Computed values

compound & system & method & remark & log₁₀[k∞(100 °C)/(cm³ molec⁻¹ s⁻¹)] & log₁₀[k∞(200 °C)/(cm³ molec⁻¹ s⁻¹)] & log₁₀[k∞(300 °C)/(cm³ molec⁻¹ s⁻¹)] & log₁₀[k∞(400 °C)/(cm³ molec⁻¹ s⁻¹)] \\
\hline
Ta(NH2)I4 + NH3 → Ta(NH2)2I3 + HI (gas-phase protonolysis) & - & transition-state theory with Eckart tunneling on ωB97M-V//ωB97X-D3(BJ) & this method missed its lab check on rates & -16.6 & -15.9 & -15.4 & -15.1 \\
GeH3OCH3 + CH3OH → GeH2(OCH3)2 + H2 (gas-phase protonolysis) & - & transition-state theory with Eckart tunneling on ωB97M-V//ωB97X-D3(BJ) & this method missed its lab check on rates & -33.8 & -29.8 & -27.1 & -25.2 \\
W(CO)5 + HBr → WHBr(CO)5 (gas phase, oxidative addition) & - & transition-state theory with Eckart tunneling on PBE0-D3(BJ)//ωB97X-D3(BJ) & the same calculation in ωB97M-V missed its lab check on rates; in ωB97M-V at 300 °C it's limited by collisions, so only an upper bound; part of the path wasn't followed, so the barrier may be higher; overstated, as the saddle lies below the reactants; may be far slower at low pressure & -9.6 & -9.5 & -9.5 & -9.6 \\
gas-phase abstraction Pt(CH3)2(cod) + NH2 → Pt(CH2)(CH3)(cod) + NH3 & cod: 1,5-cyclooctadiene & transition-state theory with Eckart tunneling on r²SCAN-D4//ωB97X-D3(BJ) & not checked against measurements & -13.4 & -13.4 & -13.4 & -13.3 \\
BHCl2 + H2 → BH2Cl + HCl (gas-phase protonolysis) & - & transition-state theory with Eckart tunneling on PW6B95-D3(BJ)//ωB97X-D3(BJ) & the same calculation in ωB97M-V missed its lab check on rates & -31.2 & -27.1 & -24.4 & -22.5 \\
SiH2I2 + CH3C(O)OH → SiHI2OC(CH3)(O) + H2 (gas-phase protonolysis) & - & transition-state theory with Eckart tunneling on PW6B95-D3(BJ)//ωB97X-D3(BJ) & the same calculation in ωB97M-V missed its lab check on rates & -25.2 & -23.2 & -21.9 & -20.9 \\
gas-phase addition Mo((CH3)3CN)2Cl2 + SiH4 → MoH(SiH3NC(CH3)3)((CH3)3CN)Cl2 & - & transition-state theory with Eckart tunneling on ωB97M-V//ωB97X-D3(BJ) & not checked against measurements; may be far slower at low pressure & -26.2 & -23.7 & -22.0 & -20.8 \\
gas-phase silylation Cu(P(CH3)3)(acac) + Si2H6 → Cu(P(CH3)3)(SiH3) + SiH3OC(CH3)(CHC(CH3)(O)) & acac: acetylacetonate & transition-state theory with Eckart tunneling on PBE0-D3(BJ)//ωB97X-D3(BJ) & not checked against measurements & -25.2 & -23.2 & -21.9 & -20.9 \\